First-principles data

clean Ru(0001), C atom (bonded to H and 2 C, and to 3 Ru of the surface; one of 2 alike) of intact adsorbed NiCp2, surface coverage 0.99 nm⁻² by r2SCAN+rVV10 (remark: partly dissociated, with a bond stretched by over 18%) → C–H bond length 1.12 Å, lower end of the C–C bond-length range 1.45 Å, max. C-C bond distance 1.47 Å, closest C–Ru contact distance to the surface 2.35 Å, distance from C to the farthest surface Ru atom bonded to it 2.55 Å, vertical offset Δz from the highest non-H atom of the pre-adsorption surface 1.9 Å
clean (10-10) surface of wurtzite ZnO, C atom (bonded to 2 H, O and C) of intact adsorbed EtOH, surface coverage 0.75 nm⁻² by r2SCAN+rVV10 → C–H bond length 1.09 Å, C–O bond length 1.44 Å, C–C bond length 1.52 Å, vertical offset Δz from the highest non-H atom of the pre-adsorption surface 2.7 Å
clean Pd(111), C atom (in C2H6N; bonded to 3 H and N; one of 2 alike) of the adsorbed product of the step Ti(NMe2)4 → Ti(NMe2)3* + NMe2*, surface coverage 0.95 nm⁻² by r2SCAN+rVV10 (remark: the product may have lower forms) → C–H bond length 1.10 Å, C–N bond length 1.46 Å, vertical offset Δz from the highest non-H atom of the pre-adsorption surface 2.6 Å
silylated SiO2 (α-cristobalite, (101) face) with 2.4 –OSi(CH₃)₃ and 2.4 residual OH per nm², C atom (in C2H2; bonded to H and C, and to Si of the surface) of reacted C2H2 (turned into C3H5 (with CH3 from the slab, on Si)), surface coverage 0.61 nm⁻² by r2SCAN+rVV10 (remark: one of several forms of this termination; other products may be lower) → C–H bond length 1.09 Å, C–C bond length 1.34 Å, C–Si bond length to the surface 1.86 Å, vertical offset Δz from the highest non-H atom of the pre-adsorption surface -0.9 Å